DFT results

tetragonal In4GaPd [P4/mmm, tetragonal] | DFT (r2SCAN) | orientationally averaged unscreened plasma frequency 6.580 eV | in-plane Drude plasma frequency 6.641 eV | ω_p ∥ c 6.457 eV | ρ_0λ averaged over transport directions 12.78 10⁻¹⁶ Ω m² | ab-plane ρ × λ 12.53 10⁻¹⁶ Ω m² | ρλ product along [001] 13.29 10⁻¹⁶ Ω m²
monoclinic Pd3NiW [Cm, monoclinic] | DFT (r2SCAN) | calculated energy gap 0.0 eV
orthorhombic PdPtNiHf [Pmmm, orthorhombic] | DFT (LDA) | calculated energy gap 0.0 eV
tetragonal Sn2CaSb [P4/mmm, tetragonal], biaxial ε_∥ = -1.5%, (001) plane | PET-OMat-S (machine-learned potential) | total energy per atom referenced to zero strain 1.554 meV per atom | direction-averaged in-plane stress σ_ip (positive for tension) -0.589 GPa
monoclinic CdZnHgSe3 [Cc, monoclinic], [010] axis strained by +2%, remaining dimensions unchanged | hybrid DFT (HSE06) | calculated energy gap 1.0 eV
BaCaZnBi2 [Cmc21], +0.5% biaxial strain in the (001) plane | vdW-DF3-opt2 (remark: without LO-TO splitting) | highest phonon wavenumber at q = 0 (without LO–TO splitting) 214 1/cm
Mg2Sc2Zr [I4/mmm] | AM05 | V/N 23 Å^3/atom
tetragonal zinc gallium selenide [P-42m, tetragonal] | DFT (LDA) | calculated energy gap 1.1 eV; vs experimental value: ZnGa2Se4 (phase not stated): band gap = 2.2 eV (298 K, approximate)